DFT results

crystal  symmetry  system  functional  remark  result  experiment
InAl₂P₃  Imm2  -  DFT-r2SCAN  -  theoretical density 3.28 g/cm^3; decomposition energy (negative if stable) 5 meV atom⁻¹; crystal binding energy relative to isolated atoms 3.91 eV atom⁻¹  -
Mn₄FeGa  C2/m  (310) surface  DFT-r2SCAN  -  work function 4.4 eV  -
HgSnAs₂  P4̄m2  -  r2SCAN+rVV10  -  modulus of elasticity in shear 22 GPa; Young's modulus 60 GPa  -
FeCo₃Al₂  P4/mmm  (102) surface  RPBE  -  surface energy γ 2.2 J m⁻²  -
Hf₁₅Ti₁₆MnAl₁₆  P3̄m1  -  DFT-r2SCAN  -  formation enthalpy -0.3 eV atom⁻¹  -
Sc₃GeTe₂  P3̄m1  -  r2SCAN+rVV10  -  bulk modulus B 71 GPa  -
ordered Mg₀.₇₅Cd₀.₂₅Te  P4̄3m  (110) surface, slab: large  the study of adsorption in HSE06 (starting from r2SCAN+rVV10's structures)  -  energy of adsorption of CO from the Heyd–Scuseria–Ernzerhof (HSE06) functional -0.47 eV  -
cinnabar mercury telluride  -  -  HSE06 with spin-orbit coupling  -  conduction-band-edge spin splitting calculated with HSE06 0.000 meV; linear spin-splitting coefficient at the conduction band minimum (HSE06) 0.27 eV Å; Rashba contribution to the spin texture at the conduction band edge (HSE06) 0.00 %; HSE06 single-axis weight of the spin polarisation at the bottom of the conduction band 90 %; HSE06 overall share of conduction-band-edge spins along a single axis 89 %; valley splitting Δv of the valence band edge at the HSE06 level 0.000 meV  -
HfTi3N4  Cmmm  dilute As solute  DFT-r2SCAN  -  E_sol(As_N) 2.33 eV; N-site substitutional solution enthalpy of As at solute saturation 3.71 eV; volume change per As atom substituting for N 14.7 Å³  -
Bi15AlO24  P1  -  r2SCANh  -  computed energy gap 3.3 eV  -
Mg₄TeSe₂S  P4̄m2  Se-site As (As(Se))  the study of a defect (r2SCAN+rVV10, along one configuration coordinate)  -  full width at half maximum of the defect emission at 300 K 0.40 eV; defect Huang-Rhys factor S 14.8  -
Li₇Hg₂  P3̄m1  -  DFT-r2SCAN  -  formation enthalpy -0.3 eV atom⁻¹  -
Zn2InSbO6  R3  -  DFT-HSE06  -  formation enthalpy -1.5 eV atom⁻¹  -
Al₂Si₂O₇  C2/c  -  DD-r2SCANH  -  DD-r2SCANH minimum direct gap minus fundamental gap 0.00 eV  -
SrCdO2  Pnma  -  DFT-r2SCAN  -  ionisation energy of a hydrogen-like donor 22.7 meV; effective Bohr radius of a hydrogenic donor 21.2 angstrom; static dielectric constant for point-charge screening 14.8  -
antifluorite dicalcium stannide  -  -  the study of doping limits (r2SCAN, against HSE06's band edges)  -  n-type Fermi-level pinning position below the conduction band edge -1.09 eV; p-type doping limit above the VBM 0.48 eV  -
Cu₂₄Ti₃IrMo₄Se₃₂  Cm  -  DFT-r2SCAN  the magnetic order is undecided  maximum on-site magnetic moment 0.24 μB; magnetization 0.01 T; absolute DOS spin polarization at EF 88 %; energy of the lowest non-ferromagnetic order relative to the ferromagnetic state 0.0 meV per magnetic atom  -
Y2Si2O7  Fd-3m  -  DFT-r2SCAN  -  theoretical density 5.17 g/cm^3; decomposition energy (negative if stable) 155 meV atom⁻¹; crystal binding energy relative to isolated atoms 6.74 eV atom⁻¹  Y2Si2O7 (keiviite, monoclinic, thortveitite group, C2/m): density = 4.05 g/cm³
CaCO₃ (calcium carbonate)  P321  -  r2SCAN+U, scaled to measurement  -  Mn²⁺ emission energy (r2SCAN+U) 1.96 eV  -
Y₂ZnCo₂(CN)₁₂  P1  NM calculation  DFT-r2SCAN  -  formation enthalpy -0.1 eV atom⁻¹  -
Pr₂MgIr₂  Immm  (101) surface  DFT-r2SCAN  -  surface energy γ 1.2 J m⁻²  -
TlPaO₃  Pm3̄m  (100) surface  DFT-r2SCAN  -  surface energy γ 0.8 J m⁻²  -
NiBeP  F4̄3m  -  DFT-r2SCAN  -  theoretical density 4.87 g/cm^3; decomposition energy (negative if stable) 8 meV atom⁻¹; crystal binding energy relative to isolated atoms 4.39 eV atom⁻¹; DOS at EF 0.32 per eV per atom  -
BaIn₂Se₄  Fddd  -  r2SCAN+rVV10  -  magnetization M 0.0 Bohr magnetons per atom  -
Ca₂PN₃  Cmce  -  DFT-r2SCAN  -  mean atomic volume 13 Å³/atom  -
enargite-type copper selenophosphate  -  P self-interstitial (Pᵢ)  the study of a defect in DD-RSH-CAM (with r2SCAN's lattice and size correction)  -  EC − ED (DD-RSH-CAM) 1.74 eV; EA − E_VBM of the defect (DD-RSH-CAM) 1.14 eV; min(ET − EV, EC − ET) for the deepest defect level in DD-RSH-CAM 0.65 eV  -
HfVB₄  P6/mmm  -  DFT-PBEsol  -  modulus of elasticity in shear 249 GPa; Young's modulus 575 GPa  -
CaPtGa₂  Cmcm  -  DFT-r2SCAN  -  bulk modulus B 69 GPa  -
Li₃Pd₂Ga  I4₁/amd  -  DFT-r2SCAN  -  mean atomic volume 14 Å³/atom  -
AgZnGaTe₃  I4̄2d  -  DFT-r2SCAN  -  bulk modulus B 47 GPa  -
LuAlO₃ (LuAP)  P6₃cm  -  DFT-HSE06  -  computed smallest direct gap 5.63 eV; computed SOC-corrected band gap 5.61 eV  -
Ag₂P₃  C2/m  -  DFT-HSE06  -  computed energy gap 1.0 eV  -